DFT results

1. Cl6 Ru1 Tl1 (space group R-3m): r2SCAN+rVV10 shifted to the HSE06 gap zero-frequency electronic refractive index 2.64, optical permittivity ε<sub>opt</sub> 6.96, refractive index at 589 nm 3.10, long-wavelength birefringence 0.230, optical anisotropy Δn (589 nm) 0.223, direct-transition absorption onset at α = 1 × 10⁴ cm⁻¹ 1.66 eV